Simulation summary

transition-state theory on r²SCAN+rVV10 predicts that the reaction HfCl4 → HfCl3* + Cl* at a full inhibitor layer of CF3COOH (bound by CF3COOH → C2O2F3* + ½ H2; 6.3 per nm²), less one molecule per cell, on bare Ru(0001) (1.57 nm² cell, gas at 10 Pa) (remark: not checked against measurements; from a constrained structure, not a true saddle; includes a rearrangement of the surface; the inhibitors move aside, over an unknown barrier; the top may be a constrained point on the way into the layer; with estimated vibrations) has a log10 of the prefactor of the reaction from the adsorbed state in s⁻¹ (250 °C) of 12.4.

transition-state theory on HSE06-D3(BJ)//r²SCAN+rVV10 predicts that the reaction HfCl4 → HfCl3* + Cl* at a full inhibitor layer of butyl(dimethylamino)dimethylsilane (bound by SiMe2(nBu)(NMe2) + H* → SiC6H15* + C2H7N; 2.5 per nm²) on amorphous HfO2 with 6.7 OH per nm² (1.19 nm² cell, gas at 10 Pa) (remark: not checked against measurements; from a constrained structure, not a true saddle; in the adsorbed product the ligand only bridges to the surface; one patch of a glass that a learned potential made; other bonds change too; the top may be a constrained point on the way into the layer; the top of the way in, as none of the reaction's own was located; with estimated vibrations) has a log10 of the net rate per site in s⁻¹, ignoring competing reactions (150 °C) of -8.6, a log10 of the net rate per site in s⁻¹, ignoring competing reactions (250 °C) of -7.3 and a log10 of the net rate per site in s⁻¹, ignoring competing reactions (350 °C) of -6.4.

rev-vdW-DF2//r²SCAN+rVV10 gives the reaction MoO2Cl2 → MoO2Cl* + Cl* at a full inhibitor layer of (dimethylamino)trimethylsilane (bound by SiMe3(NMe2) → SiC5H14N* + ½ H2; 1.9 per nm²) on pristine Cu(110) (1.08 nm² surface unit cell) (remark: not checked against measurements) a reaction energy (from the separated reactants to the adsorbed products) of -1.44 eV.

transition-state theory on HSE06-D3(BJ)//r²SCAN+rVV10 predicts that the reaction Mo(CO)6 → Mo(CO)5* + CO at a full inhibitor layer of (dimethylamino)dimethyl(octyl)silane (bound by SiMe2(nOct)(NMe2) + H* → SiC10H23* + C2H7N; 2.8 per nm²), less one molecule per cell, on a-SiO2 (4.1 OH/nm²) (A = 1.45 nm², P = 10 Pa) (remark: not checked against measurements; one patch of a glass that a learned potential made; the reference layer relaxed to a lower form; the slab has a lower form; with estimated vibrations) has a Arrhenius activation energy of the reaction from the adsorbed state (250 °C) of 1.50 eV, a log10 of the rate constant of the reaction from the adsorbed state in s⁻¹ (250 °C) of -2.5, a log10 of the reverse rate constant in s⁻¹ (250 °C) of 5.1, a Arrhenius activation energy of desorption of the gaseous product (250 °C) of 0.08 eV, a log10 of the rate constant of desorption of the gaseous product in s⁻¹ (250 °C) of 12.7 and a log10 of the reaction probability per collision (250 °C) of -14.7.